Calculations on Al2Co3Fe (P4/mmm, No. 123) with PBEsol+SOC yield a mean density of states in a window of roughly ±0.2 eV centred on E_F of 0.414 states/eV per atom, a largest single-site spin moment (m_max) of 2.763 μ_B and a max. abs. orbital moment on a single atom of 0.050 μ_B.
Calculations on Al3CoPt2 (P4/mmm, No. 123) with HSE06 yield a mean density of states in a window of roughly ±0.2 eV centred on E_F of 0.215 states/eV per atom.
With HISS, we obtain for Rh (+2% biaxial strain in the (110) plane) a mean density of states in a window of roughly ±0.2 eV centred on E_F of 0.753 states/eV per atom, an average electron speed at the Fermi level of 8.688 10⁵ m/s, a strain-induced change in total energy of 19.28 meV atom⁻¹ and a mean in-plane normal stress in the tension-positive convention of 11.40 GPa.
Calculations on Ga4AlN2As3 (R3m) (-1% biaxial strain in the (0001) plane) with r2SCAN yield a mean density of states in a window of roughly ±0.2 eV centred on E_F of 0.065 states/eV per atom, a strain-induced change in total energy of 2.306 meV atom⁻¹ and a mean in-plane normal stress in the tension-positive convention of -2.048 GPa.
With SCAN+rVV10, we obtain for InSbSn (I4mm, No. 107) (on the lattice of InSnBi) (remark: doubtful: it relaxed to a cell whose proportions differ from the given one's by over 8%) a mean density of states in a window of roughly ±0.2 eV centred on E_F of 0.526 states/eV per atom and an average electron speed at the Fermi level of 9.913 10⁵ m/s.
Calculations on Ba2IrO6 (Fm-3m) (+1.5% biaxial strain in the (110) plane) with optB86b-vdW yield a mean density of states in a window of roughly ±0.2 eV centred on E_F of 0.640 states/eV per atom.
With r2SCAN, we obtain for CoSe (P42/mmc, No. 131) (remark: doubtful) a mean density of states in a window of roughly ±0.2 eV centred on E_F of 0.992 states/eV per atom and an average electron speed at the Fermi level of 2.639 10⁵ m/s.
Calculations on Ni4Sn (R-3m) (on the lattice of Cu4Sn) with r2SCAN yield a mean density of states in a window of roughly ±0.2 eV centred on E_F of 1.253 states/eV per atom, a spin polarisation of the electronic states near the Fermi level of -67.86 % and a largest single-site spin moment (m_max) of 0.909 μ_B.
Calculations on LiMgPdPb (F-43m) with PBEsol yield a mean density of states in a window of roughly ±0.2 eV centred on E_F of 0.274 states/eV per atom, an average electron speed at the Fermi level of 9.464 10⁵ m/s, a shear modulus (VRH average) of 29.39 GPa, an E_VRH of 77.26 GPa, an elastic stiffness c11 of 86.26 GPa and an elastic stiffness c12 of 61.01 GPa.
With PBEsol, we obtain for AlCr5GaMo (Pmm2, No. 25) a mean density of states in a window of roughly ±0.2 eV centred on E_F of 0.680 states/eV per atom.
Calculations on Mo4Ir2PtAg (Pmm2) with SCAN yield a mean density of states in a window of roughly ±0.2 eV centred on E_F of 0.539 states/eV per atom.
With PBEsol, we obtain for AuGaO2 (P63/mmc, No. 194) a mean density of states in a window of roughly ±0.2 eV centred on E_F of 0.092 states/eV per atom.
Calculations on Cu3Ni5 (R-3m, No. 166) with PBEsol yield a mean density of states in a window of roughly ±0.2 eV centred on E_F of 1.167 states/eV per atom, a largest single-site spin moment (m_max) of 0.387 μ_B, a magnetocrystalline anisotropy K per atom (K > 0 for an easy axis) of 0.002 meV atom⁻¹, a uniaxial magnetocrystalline anisotropy constant K_u (positive for easy axis) of 0.036 MJ/m³ and an orbital moment of the most magnetic element of 0.034 μ_B.
With rSCAN, we obtain for CoGe3La (I4mm, No. 107) (+2% biaxial strain in the (001) plane) a mean density of states in a window of roughly ±0.2 eV centred on E_F of 0.394 states/eV per atom.
With TASK, we obtain for Cu5Ta3 (P4/mmm, No. 123) (+0.8% biaxial strain in the (001) plane) a mean density of states in a window of roughly ±0.2 eV centred on E_F of 0.796 states/eV per atom.
Calculations on Pb2Te5 (C2/m, No. 12) (on the lattice of Sn2Te5) with WC (remark: doubtful: it relaxed to a cell whose proportions differ from the given one's by over 8%) yield a mean density of states in a window of roughly ±0.2 eV centred on E_F of 0.386 states/eV per atom.